DFT results

Crystal  System  Functional  Remark  Isotropic ⁶⁹Ga hyperfine coupling a [MHz]  Axial ⁶⁹Ga hyperfine coupling b (A∥ = a + 2b) [MHz]
hexagonal gallium nitride  interstitial N (N_{i}), charge 0, spin 1/2, about Cs symmetry, nucleus: Ga with 4 N at 1.88 to 1.94 Å, 1.88 Å from the atom with the most spin  r2SCAN on HSE06 geometries  the isotropic part lacks core polarization; in a test radical the isotropic part was over 25% off the all-electron value  -79.6  -2.22